Computed values

formula	system	functional	remark	result
low-density amorphous structure of InGaZnO4 at 5.53 grams per cubic centimetre	O atom (bonded to 2 Ga and 1 Zn at 1.83 to 1.97 Å), defect-free, quenched sample 2	r2SCAN	such values missed their lab check; a learned potential made the glass	nuclear quadrupole coupling constant C_Q of ¹⁷O 5.59 MHz; asymmetry ηQ of the quadrupole coupling tensor 0.36
Zr–O bond cleavage by F⁻ in the zirconium silicate cluster model Zr(OH)3-OSi(OH)3 in aqueous solution	3 further explicit waters, etchant at 1 mol/L, a path on which the metal first binds the new group	PBE0-D3(BJ)/SMD//B3LYP-D4	this method missed its lab check; includes the metal's uptake of water; the metal may hold too few waters; forms with a further bridge, which can be much lower, were left out	ΔG of the product complex vs. separated reactants (25 °C) -18.4 kJ/mol